First-principles data

Calculations on double-layer SnSe2 with a 180° interlayer rotation and atomic planes stacked AbC CbA from bottom to top (4 GPa pressure applied perpendicular to the layers, first letter is the lowest site, anion sites in capitals) with rev-vdW-DF2 (remark: not checked against measurements; sensitive to the choice of valence shells) yield a H − H(AbC AcB) of 387.65 meV per unit cell and an interlayer gap Δz between the interfacial atomic planes of 3.343 Å. With HSE06-D3(BJ) on r2SCAN+rVV10 geometries, we obtain for antiparallel 2L PtS2 at the AbC AcB → AbC BaC sliding midpoint (4 GPa pressure applied perpendicular to the layers, first letter is the lowest site, anion sites in capitals) (remark: not checked against measurements; sensitive to the layer spacing, which this method didn't relax) a H − H(AbC AcB) of 67.19 meV per unit cell. With rev-vdW-DF2, we obtain for antiparallel 2L ZrSe2 at the AbC AcB → AbC BaC sliding midpoint (8 GPa pressure applied perpendicular to the layers, first letter is the lowest site, anion sites in capitals) (remark: not checked against measurements; sensitive to the choice of valence shells) a H − H(AbC AcB) of 59.91 meV per unit cell and an interlayer gap Δz between the interfacial atomic planes of 2.608 Å. With r2SCAN+rVV10, we obtain for an antiparallel bilayer of SnS2 with its upper layer shifted 1/6 of the cell's long diagonal from AbC CbA stacking (under a vertical pressure of 2 GPa, sites lettered from the bottom, anions in capitals, AbC AcB is at 1/3) (remark: not checked against measurements) a H − H(AbC AcB) of 105.73 meV per unit cell, an interlayer gap Δz between the interfacial atomic planes of 3.174 Å and a ΔV (top vacuum − bottom vacuum) of 4.9 mV.